barium lanthanum oxide (BaLaO) (P4/nmm)
functional: MS-B86bl
remark: doubtful: it includes the strain energy of another functional's geometry
formation energy from the elements: -1.82 eV/atom

intermetallic Hf₂MoCo₆Al₃ (P4/mmm), (001)-plane biaxial strain: +3.6%
functional: DFT-r2SCAN
density of states within about 0.4 eV of the Fermi energy: 0.357 states/eV per atom
spin polarization near the Fermi level: 48.28 %
largest atomic spin magnetic moment: 1.382 μ_B